Simulation summary

amorphous form of InGaZnO$_{4}$, O atom (neighbours Zn at 1.97 Å (which has 4 O), Ga at 1.99 Å (5 O), In at 2.13 Å (5 O), Zn at 2.16 Å (5 O)), no defects, quench #2 | r2SCAN ΔSCF (remark: not checked against measurements; a learned potential made the glass) | O 1s XPS binding energy shift vs. the mean over O atoms in the defect-free film: -0.09 eV